Computed values

At the RPBE//r²SCAN+rVV10 level, the etch step (*Ge)(*GeH)2Ge(OH) + HF(g) → (*Ge)(*GeH)GeF(OH) + *GeH2 (HF breaking the Ge-Ge chain bond) on (110)-oriented germanium in which every top surface atom carries one H atom (1.36 nm² supercell) (remark: r2SCAN+rVV10 missed its lab check on barriers) shows an activation energy from the adsorbed state of 2.18 eV, an E(TS) − E(separated reactants) of 1.87 eV and an energy barrier for the reverse reaction of 0.86 eV.
According to RPBE//r²SCAN+rVV10, the reaction O-H* + InMe3 → O-InMe2* + CH4 (first ligand exchange) on rutile SnO2(110), hydroxylated with 4.7 terminal OH/nm² and 4.7 bridging OH/nm² (surface cell area 1.29 nm²) (remark: r2SCAN+rVV10 missed its lab check on barriers; other bonds change too; sensitive to the slab's thickness) has an activation energy from the adsorbed state of 0.50 eV, an apparent activation energy (TS relative to the separated reactants) of 0.66 eV, a ΔE‡_rev (adsorbed products) of 1.84 eV and an Ea,overall incl. desorption (largest energy increase from any state to a later one) of 0.66 eV.
At the HSE06-D3(BJ)//r²SCAN+rVV10 with a ωB97M-V cluster correction level, the etch step (*Si)2(*SiBr)SiBr + H2O(g) → (*Si)2(*SiBr)Si(OH) + HBr(g) (H2O replacing Br) on (2×1)-reconstructed Si(100) surface with each dimer atom capped by a single Br (1.18 nm² supercell) (remark: r2SCAN+rVV10 missed its lab check on barriers; a higher saddle may lie on the way; the saddle covers only a later part of the step; the saddle may be that of another motion) shows an activation energy from the adsorbed state of 0.88 eV, an E(TS) − E(separated reactants) of 0.60 eV and an effective activation energy Ea,eff (largest rise from any state to any subsequent state, desorption included) of 0.88 eV.
At the r²SCAN+rVV10 level, the reaction SH* → S* + H* (decomposition of an adsorbed fragment; the group's H moves to a surface Si atom that is two bonds from its site) at the two atoms of one dimer (Si-SH and Si-H) on otherwise clean Si0.5Ge0.5(001)-2×1, strained to the lattice of Si (−2.0%) (2.36 nm² cell) (remark: this method missed its lab check on barriers; one random arrangement of the alloy; the reference surface relaxed to a lower form) shows an E_act of 0.63 eV and an activation energy for the back reaction of 0.45 eV.
At the ωB97M-V//r²SCAN+rVV10 with a CCSD(T) cluster correction level, the reaction O-AlMeCl* + OH → O-AlCl(OH)* + Me (ligand's substitution by a radical; following O-H* + AlMe2Cl → O-AlMeCl* + CH4; the grafted Al is bonded to one O and one OH of the surface) on α-cristobalite SiO2(101) terminated by 4.9 non-geminal single silanol groups per nm² (surface cell area 1.63 nm²) (remark: not checked against measurements; a barrierless path may exist; the saddle may be that of another motion; the surface has already gained unpaired spins) shows an activation energy from the adsorbed state of 0.25 eV.
At the HSE06-D3(BJ)//r²SCAN+rVV10 with a ωB97M-V cluster correction level, the reaction N-H* + SiMe(OMe)3 → N-SiMe(OMe)2* + MeOH (first ligand exchange) on (0001) face of β-Si3N4 bearing 6.0 NH2 and 6.0 NH per 100 Å² (1.50 nm² surface cell) (remark: r2SCAN+rVV10 missed its lab check on barriers; a higher saddle may lie on the way) shows an activation energy from the adsorbed state of 1.23 eV, a ΔE‡ relative to separated reactants of 0.54 eV, a ΔE‡_rev (adsorbed products → TS) of 0.81 eV and an overall ΔE‡ including the desorption step (greatest rise from any state to any that follows it) of 1.23 eV.
At the HSE06-D3(BJ)//r²SCAN+rVV10 level, the ligand transfer F* + Sn(acac)2 → acac* + SnF(acac), which hands acac to a top Ca atom (originally bonded to 7 F) on CaF2(111) facet (surface unit cell of 1.52 nm²) (remark: r2SCAN+rVV10 missed its lab check on barriers; a higher saddle may lie on the way; a lower path may exist) shows an activation energy from the adsorbed state of 0.74 eV, an energy of the transition state relative to the isolated reactants of -0.51 eV, a barrier for the reverse step, starting from the adsorbed products of 0.81 eV and an Ea,overall (largest rise from any state to a later one, incl. desorption) of 1.41 eV.
At the r²SCAN+rVV10 level, the etch step CH3F(g) → CH3 (on 1 P) + F (on 1 In) (CH3F breaking its C-F bond) on InP (110) surface, no adsorbates (surface unit cell of 1.47 nm²) (remark: not checked against measurements) shows an activation energy from the adsorbed state of 0.64 eV, an energy of the transition state relative to the isolated reactants of 0.16 eV and an energy barrier for the back reaction of 1.80 eV.
At the RPBE//r²SCAN+rVV10 level, the reaction BCl3 → BCl2* + Cl* (dissociative adsorption) on bare Al(111) (1.10 nm² cell) (remark: r2SCAN+rVV10 missed its lab check on barriers) shows an activation energy from the adsorbed state of 0.04 eV, an apparent activation energy (TS relative to the separated reactants) of 0.33 eV, an activation energy for the back reaction of 0.18 eV and an energetic span δE, max(Ej − Ei) with state j after state i of 0.33 eV.
According to r²SCAN+rVV10, the ligand transfer F* + PCl3 → Cl* + PFCl2, which hands Cl to a top Li atom (originally bonded to 5 F) on LiF(100) facet (surface unit cell of 1.18 nm²) (remark: this method missed its lab check on barriers; the products lie above the transition state; the saddle covers only part of the step) has an activation energy from the adsorbed state of 1.55 eV and an energy of the transition state relative to the isolated reactants of 1.11 eV.
According to rev-vdW-DF2//r²SCAN+rVV10, the reaction TaCl5 → TaCl4* + Cl* (dissociative adsorption) on bare Pt(111) facet (surface cell area 1.07 nm²) (remark: r2SCAN+rVV10 missed its lab check on barriers; its electronic state is in doubt) has an activation energy from the adsorbed state of 0.20 eV, an apparent activation energy (TS relative to the separated reactants) of -1.52 eV, an activation energy for the back reaction of 0.46 eV and an energetic span δE, max(Ej − Ei) with state j after state i of 0.20 eV.
According to ωB97M-V//r²SCAN+rVV10, the reaction O-H* + O-AlEt2* → (O)2AlEt* + C2H6 (later ligand exchange; following O-H* + AlEt3 → O-AlEt2* + C2H6; the grafted Al is bonded to one O and one OH of the surface) on amorphous Ta2O5 with 4.7×10¹⁴ OH/cm² (surface cell area 1.27 nm²) (remark: r2SCAN+rVV10 missed its lab check on barriers; one patch of a glass that a learned potential made) has an E_act of 1.17 eV and a ΔE‡_rev (adsorbed products) of 1.78 eV.
According to r²SCAN+rVV10, the reaction Bi (second layer) + Si (top layer) → Bi (top layer) + Si (second layer) (direct exchange between the top two layers; the two bonded atoms swap places directly, with no adatom or vacancy to help) on clean Si(001) 2×1 (surface cell area 2.36 nm²) (remark: not checked against measurements) has an activation energy referenced to an intermediate of 0.71 eV and an activation energy for the back reaction of 2.02 eV.
At the RPBE//r²SCAN+rVV10 level, the ligand transfer F* + AlCl3 → Cl* + AlFCl2, which hands Cl to a top Al atom (originally bonded to 3 O and 3 F) on surface-fluorinated α-Al2O3(0001), 15.3 F nm⁻² (surface unit cell of 1.37 nm²) (remark: r2SCAN+rVV10 missed its lab check on barriers; a surface atom is also pulled from its site) shows an activation energy from the adsorbed state of 1.60 eV and a barrier for the reverse step, starting from the adsorbed products of 0.91 eV.
According to rev-vdW-DF2//r²SCAN+rVV10, the etch step CHF3(g) → CHF2 (on 1 O and 1 Ru) + F (on 1 Ru) (CHF3 breaking its C-F bond) on RuO2 (110) surface, no adsorbates (surface unit cell of 1.18 nm²) (remark: not checked against measurements; its electronic state is in doubt; r2SCAN+rVV10's magnetism here may be an artefact) has an activation energy from the adsorbed state of 1.49 eV, an energy of the transition state relative to the isolated reactants of 0.90 eV, an energy barrier for the back reaction of 2.66 eV and a highest overall barrier between any state and a later state on the energy profile of 1.49 eV.
According to RPBE//r²SCAN+rVV10, the reaction W(NtBu)2(NMe2)2 → W(NtBu)2(NMe2)* + NMe2* (dissociative adsorption) on bare TiN(100) facet (surface cell area 1.16 nm²) (remark: r2SCAN+rVV10 missed its lab check on barriers; a lower path may exist; crowded by its periodic images) has an activation energy from the adsorbed state of 0.81 eV, an apparent activation energy (TS relative to the separated reactants) of 1.82 eV, an activation energy for the back reaction of 0.23 eV and an energetic span δE, max(Ej − Ei) with state j after state i of 1.82 eV.
At the r²SCAN+rVV10 level, the reaction BCl3 → BCl2* + Cl* (dissociative adsorption) on bare wurtzite ZnO(10-10) (1.34 nm² surface cell) (remark: this method missed its lab check on barriers) shows an activation energy from the adsorbed state of 0.03 eV, a ΔE‡ relative to separated reactants of -2.59 eV and a backward energy barrier of 0.42 eV.
According to rev-vdW-DF2//r²SCAN+rVV10, the reaction AsH3(g) → AsH2* + H* (dissociative adsorption; AsH2 goes to the Al atom and H to the N atom) at two bonded surface atoms (bare Al and bare N) on clean (11-20) AlN (1.07 nm² surface cell) (remark: r2SCAN+rVV10 missed its lab check on barriers; a higher saddle may lie on the way) has an activation energy from the adsorbed state of 0.95 eV, a ΔE‡ relative to separated reactants of 0.16 eV and a backward energy barrier of 1.50 eV.
According to HSE06-D3(BJ)//r²SCAN+rVV10, the ligand transfer Cl* + H(Me2amd) → Me2amd* + HCl (Me2amd = N,N'-dimethylacetamidinate), which hands Me2amd to a top Hf atom (originally bonded to 4 O and 3 Cl) on Cl-terminated (-111) surface of monoclinic HfO2 with 9.2 Cl atoms per nm² (surface unit cell of 1.31 nm²) (remark: r2SCAN+rVV10 missed its lab check on barriers; a lower path may exist; a surface atom is also pulled from its site; includes the strain of a crowded layer; the saddle may be that of another motion) has an activation energy from the adsorbed state of 2.54 eV and an energy of the transition state relative to the isolated reactants of 1.98 eV.
At the r²SCAN on r²SCAN+rVV10 geometries level, the reaction As-As + H2 → As-H + H-As of one molecule with one As-As bond in As2Se3 glass (bond with the minimum transition-state energy among those sampled) (remark: barely checked against measurements; a learned potential made the glass; probably about 0.2 eV too low, to judge by coupled cluster on molecules) shows an activation energy Ea from the lowest-energy pre-reaction state at the bond of 1.65 eV.
According to ωB97M-V//r²SCAN+rVV10, the etch step (*Br)(*SH)2ZnBr → the surface without it + ZnBr2(g) (ZnBr2 leaving; once the site has reacted with 2 HBr) on clean zincblende ZnS(110) (surface unit cell of 1.22 nm²) (remark: not checked against measurements; no saddle was found) has an E_act of 1.16 eV.
According to PBE0-D3(BJ) on r²SCAN+rVV10 geometries, the reaction Y-O + NH3 → Y-NH2 + H-O of one molecule with one Y-O bond in amorphous Y2O3 (at one 2.44 Å bond picked as typical, with the attacked Y bonded to 6 O, and the leaving O to 4 Y at angles of 100°, 106° and 142° to the bond) (remark: barely checked against measurements; a learned potential made the glass; other bonds change too; probably about 0.2 eV too low, to judge by coupled cluster on molecules; the search is unsure in glasses with a metal; includes the molecule's move from another atom, where it may react more easily; the attacked bond doesn't fully break) has an activation energy Ea from the lowest-energy pre-reaction state at the bond of 1.24 eV.
According to r²SCAN on r²SCAN+rVV10 geometries, the reaction Nb-O + NH3 → Nb-NH2 + H-O of one molecule with one Nb-O bond in Nb2O5 glass (at a typical 2.01 Å bond making Nb–O–Nb angles of 105° and 124°, target Nb bonded to 5 O, leaving O to 3 Nb) (remark: barely checked against measurements; a learned potential made the glass; other bonds change too; probably about 0.2 eV too low, to judge by coupled cluster on molecules; the search is unsure in glasses with a metal; includes the molecule's move from another atom, where it may react more easily) has an activation energy Ea from the lowest-energy pre-reaction state at the bond of 1.77 eV.
According to HSE06-D3(BJ)//r²SCAN+rVV10, the reaction GeCl4(g) → GeCl3* + Cl* (dissociative adsorption; GeCl3 goes to the Sn atom and Cl to the Ge atom) at neighbouring atoms of two dimers in one row (bare Ge and bare Sn) on otherwise H-covered Ge(001)-2×1 (2.56 nm² cell) (remark: r2SCAN+rVV10 missed its lab check on barriers; a lower path may exist) has an activation energy from the adsorbed state of 0.40 eV, an apparent activation energy (TS relative to the separated reactants) of -0.27 eV, an activation energy for the back reaction of 2.37 eV and an energetic span δE, max(Ej − Ei) with state j after state i of 0.40 eV.